We ran HSE06 on r2SCAN geometries on an O atom (bonded to 3 In and 1 Ga; 3.05 Å from the defect) at interstitial H (charge +1; as a hydroxyl; nearest metals In at 2.5 Å, In at 2.5 Å, In at 2.7 Å, Ga at 2.7 Å and Ga at 2.7 Å) in amorphous In-Ga-O with In:Ga = 1:2 (remark: such values missed their lab check; a learned potential made the glass) and found that its nuclear quadrupole coupling constant C_Q of ¹⁷O is -2.42 MHz.
When an O atom (bonded to 1 In and 2 Ga; 3.79 Å from the defect) at interstitial H (charge -1; as H on metal; nearest metals Ga at 1.5 Å, Ga at 2.5 Å, Ga at 2.7 Å, In at 2.9 Å and In at 3.2 Å) in amorphous indium gallium zinc oxide with an atomic ratio of In:Ga:Zn = 2:3:1 is calculated with DFT (r2SCAN) (remark: not checked against measurements; a learned potential made the glass; usually not the lowest form at this charge; without the cell's charged background, about 0.2 eV higher per unit of positive charge; with the core hole its sign may differ), the initial-state O 1s binding energy relative to the average for oxygen in the defect-free film is 0.37 eV and the change in the atom's initial-state O 1s binding energy on introducing the defect is -0.03 eV.
We ran PBEsol on r2SCAN geometries on Nb migration by the interstitial mechanism in VN in P-6m2 (remark: not checked against measurements) and found that its E_m in the (001) plane is 3.11 eV, its upper bound on the 3D migration barrier is 3.28 eV, its highest saddle-point energy along the Nb diffusion path relative to bulk Nb is 13.06 eV, its E_int − E_min, with E_int for the true interstitial and E_min for the lowest-energy form, on a host site is 2.47 eV and its activation energy for migration as a true interstitial, with no stop on a host atom's site is 2.37 eV.
When cobalt diffusion by exchange with a vacancy in Al3Ru2 in I4/mmm, no. 139 (replacing ruthenium, with a ruthenium-site vacancy as its partner) is calculated with DFT (r2SCAN) (remark: not checked against measurements; an upper bound; activation energies built on it missed their lab check), the E_m in the (001) plane is 3.19 eV, the upper bound on the 3D migration barrier is 6.02 eV and the energy of the highest solute–vacancy exchange transition state above the lowest-energy solute–vacancy pair is 2.66 eV.
We ran DFT (r2SCAN) on an added carbon atom in amorphous Ta36Si14N50 (single cell, highest saddle of the easiest percolating path, neighbours N 1.37, Ta 2.05, Ta 2.15, Ta 2.43 Å, no ZPE) (remark: not checked against measurements; a most stable site has a host atom moved to another place, and a lower one may have been missed; for H in metallic glasses such barriers are mostly above the measured ones; a learned potential made the glass) and found that its activation energy for diffusion is 3.77 eV.
We ran TASK on r2SCAN+rVV10 geometries on a short-circuited TiN(111)/Hf0.5Zr0.5O2(001)/TiN(111) capacitor with a polar Pca2_1 film and N-terminated electrodes (8 cation planes thick, ordered alloy, rock-salt TiN strained to fit the film, abrupt single-domain model, polarization counted from cubic fluorite, with 1/2 H added for each outermost cation at its top interface) (remark: not checked against measurements; an electrode reconstructed; such voltages were far off in lab checks, mostly with the wrong sign) and found that its built-in voltage (Φ_Bn,top − Φ_Bn,bottom)/q at D = 0 is -0.41 V.
We ran DFT-PBEsol on the band of the C-C stretch of CH3 bonded to C (the highest in wavenumber of 3 such; 3 modes per cell) at the reacting site after the step Si-H* + Hf(NEt2)4 → Si-Hf(NEt2)3* + HNEt2 on Si(100)-(2×1) with the dangling bond of each dimer atom saturated by H (in-plane cell area of 1.2 nm²) (remark: not checked against measurements; the product may have lower forms) and found that its absolute IR intensity A per cell (E-field perpendicular to the surface) is 1.4 km/mol.
We ran r2SCAN on HSE06 geometries on Ru on Ti's site in tetragonal SrTiO3 in I4/mcm (charge 0, spin 1, about C1 symmetry, nucleus: Ti with 6 O at 1.87 to 2.04 Å, 3.92 Å from the atom with the most spin) (remark: not checked against measurements; some of the distortion may be the host's own) and found that its ⁴⁷Ti QCC is 11.6 MHz.